Simulation summary

compound & symmetry & system & functional & result \\
\hline
HfTi2Se6 & No. 162 & atomically thin sheet, 2 monolayers & HSE06+D3(BJ) & E_vac − E_VBM 5.60 eV \\
Co3CuAl2 & No. 99 & - & PET-OMat-S (machine-learned potential) & cell volume per atom 11.8 Å³ per atom \\